Computed values

r²SCAN+D3(BJ) predicts that AlPS4 in No. 23 has a relative energy E_rel (reference: P-42c structure) of 7.54 meV per atom.